Computed values

According to RPBE, Ca2HfSnO6 (space group Amm2) has a mean electron effective mass of 0.38 electron masses.

According to SCAN, a 2D sheet of PtSe2 (cell parameters taken from PtS2) has a calculated smallest direct gap of 1.660 eV.

At the MACE-MPA-0 (machine-learned potential) level, HgSiNSb (space group P3m1) shows a shear modulus (Hill average) of 11.52 GPa, a Young's modulus (Hill average) of 32.59 GPa, an elastic constant C11 of 85.52 GPa, an elastic constant C12 of 47.17 GPa, an elastic constant C13 of 45.20 GPa and an elastic constant C33 of 138.4 GPa.

At the DFT (r2SCAN) level, zinc-blende Si0.5Ge0.5 shows a calculated smallest direct gap of 2.149 eV.